Simulation summary

α-quartz SiO2(0001) with a geminal silanol density of 9.7 nm⁻², etch step (*O)SiF3 + HCl(g) + NH3(g) → *OH + NH3(g) + SiClF3(g) (HCl breaking the last Si-O back bond, with NH3 as the proton's relay; once the site has reacted with 1 HF), 1.44 nm² cell
functional: r²SCAN+rVV10
product O-H bond length (new bond): 0.98 Å